formula, space group, theory, density of states within about 0.4 eV of the Fermi level [states/eV per atom]
BiAu5Mg, P4/mmm, HSE03, 0.319